VSi2/Si(110) stack | r2SCAN with HSE06 band edges (remark: this method failed its lab check) | electron barrier height 0.67 eV | hole barrier height 0.44 eV [measured: VSi2 on Si: Schottky barrier for electrons = 0.65 eV (n-type, highest reported value)]
amorphous Sn0.8Hf0.2O2 on GaN | r2SCAN with hybrid band edges (remark: a learned potential made the glass; this method failed a lab check: barrier for electrons) | ΔEc (Sn0.8Hf0.2O2 relative to GaN) -0.721 eV
HfOs on α-Ga2O3(0001) | r2SCAN with HSE06 band edges (remark: this method failed its lab check) | electron barrier height 0.10 eV | hole barrier height 4.53 eV
Pnma PtSi(011)/R-3m Sr2NBr(0001) interface | r2SCAN+rVV10 with HSE06 band edges (remark: this method failed a lab check: a barrier's change between two metals on one substrate) | electron barrier height 1.51 eV | hole barrier height 1.37 eV
MgB2/3C-SiC(001) stack | r2SCAN with HSE06 band edges (remark: this method failed its lab check) | electron barrier height 0.31 eV | hole barrier height 1.92 eV
Sr/O-terminated diamond(110) stack | r2SCAN with HSE06 band edges (remark: this method failed its lab check) | electron barrier height 1.97 eV | hole barrier height 3.32 eV
BeCo on α-Ga2O3(11-20) | r2SCAN with HSE06 band edges (remark: this method failed its lab check) | electron barrier height -0.09 eV | hole barrier height 4.71 eV
R-3m Bi(01-12)/P312 SrGeTeO6(11-22) interface | r2SCAN+rVV10 with HSE06 band edges (remark: this method failed a lab check: a barrier's change between two metals on one substrate) | electron barrier height 1.69 eV | hole barrier height 3.56 eV
NbGe2/diamond(001) stack | r2SCAN with HSE06 band edges (remark: this method failed its lab check) | electron barrier height 4.17 eV | hole barrier height 1.12 eV
amorphous Ga0.6Al0.4O1.5 on 4H-SiC | r2SCAN with hybrid band edges (remark: a learned potential made the glass; this method failed a lab check: barrier for electrons) | ΔEc (Ga0.6Al0.4O1.5 relative to 4H-SiC) -0.475 eV
Fm-3m Au(111)/P-3m1 Ho2O2Se(0001) interface | r2SCAN+rVV10 with HSE06 band edges (remark: this method failed a lab check: a barrier's change between two metals on one substrate; 4f levels left out) | electron barrier height 2.40 eV | hole barrier height 0.57 eV
Al/diamond(110) stack | r2SCAN with HSE06 band edges (remark: this method failed its lab check) | electron barrier height 4.37 eV | hole barrier height 0.92 eV [measured: Al on C (diamond): Schottky barrier for holes = 0.85 eV ((001) face, hydrogen-terminated surface, I-V)]
Sb in place of Si at the interface of TiC(111) on 4H-SiC(000-1), 3.05×10¹⁴ per cm² | r2SCAN (remark: a nearly equal site gives another shift; the Fermi level reaches a band edge; the cell has a built-in field; an idealized interface; this method failed its lab check on Si and Ge) | n-type Schottky barrier height -0.30 eV | p-type Schottky barrier height 2.90 eV
Fm-3m ErAs(100)/R-3m RbLaSe2(10-14) interface | r2SCAN+rVV10 with HSE06 band edges (remark: this method failed a lab check: a barrier's change between two metals on one substrate; 4f levels left out) | electron barrier height 1.16 eV | hole barrier height 1.71 eV
Cmcm CaAg(111) on F-43m CdSe(110) | r2SCAN+rVV10 with HSE06 band edges (remark: this method failed a lab check: a barrier's change between two metals on one substrate) | electron barrier height -0.34 eV | hole barrier height 1.73 eV
Nb/InGaAs2(110) stack | r2SCAN with HSE06 band edges (remark: this method failed a lab check: a barrier's change between two contacts on one III–V crystal; this method failed a lab check: a barrier's change between two nitrides or other such compounds on Si or Ge) | electron barrier height -0.09 eV | hole barrier height 0.61 eV